Within DFT (r2SCAN), Sc<sub>2</sub>MgAu<sub>4</sub>Ga<sub>2</sub> (space group Amm2, No. 38) is found to have a density of 10.54 g/cm³, an energy above competing phases of 44 meV/atom, a cohesive energy of 3.90 eV/atom and a states at Fermi level of 0.52 per eV per atom. Within DFT-PBE, TbReSi<sub>2</sub> (space group Cmcm, No. 63) is found to have a density of 9.19 g/cm³, an energy above competing phases of 105 meV/atom and a states at Fermi level of 0.53 per eV per atom. As measured, CrGeTe3 (R-3) has a density of 6.091 g/cm³ (trigonal, 293 K, calculated from X-ray cell). Within r²SCAN+rVV10, CrGeTe<sub>3</sub> (space group R-3, No. 148) is found to have a density of 5.95 g/cm³, an energy above competing phases of -54 meV/atom and a cohesive energy of 3.37 eV/atom. Y12Ni6Pb (space group Im-3) was studied in DFT (r2SCAN), where its density equals 5.82 g/cm³, its energy above competing phases equals -17 meV/atom, its cohesive energy equals 4.59 eV/atom and its states at Fermi level equals 0.85 per eV per atom. LiMnSb (space group P4/nmm, No. 129) was studied in r²SCAN+rVV10, where its density equals 4.58 g/cm³, its energy above competing phases equals 29 meV/atom and its cohesive energy equals 3.10 eV/atom. Li<sub>3</sub>Mn<sub>2</sub>Sn<sub>2</sub> (space group Cmmm, No. 65) was studied in DFT (r2SCAN), where its density equals 2.87 g/cm³, its energy above competing phases equals 537 meV/atom, its cohesive energy equals 2.28 eV/atom and its states at Fermi level equals 0.50 per eV per atom. Within r²SCAN+U, KMn<sub>2</sub>F<sub>6</sub> (space group Fm-3m, No. 225) is found to have a density of 3.36 g/cm³, an energy above competing phases of 10 meV/atom and a states at Fermi level of 0.11 per eV per atom. Al<sub>2</sub>Si<sub>4</sub>O<sub>11</sub> (space group P1, No. 1) was studied in DFT (r2SCAN), where its density equals 2.78 g/cm³ and its cohesive energy equals 6.44 eV/atom.